compound, symmetry, case, theory, remark, result
ordered Mo0.5W0.5Se2, "P-3m1, #164", "Sb on the W site (Sb_W), 1/6 substitution", rev-vdW-DF2, doubtful: it includes the strain energy of another functional's geometry, substitutional energy 4.33 eV
CdHgS2, -, "(11-20) film, about 8 Å thick ({110} on the underlying cubic axes), with Te for the outermost S", HSE06@PBE, -, electron affinity χ 3.93 eV
(11-20)-oriented MoTaCN surface, "P3m1, #156", 8.8 Å slab, PBE, -, γ_surf 2.49 J/m2
(11-20)-oriented Al2NP surface, "P3m1, #156", 8.7 Å slab, PW91, -, E_vac − E_VBM 4.94 eV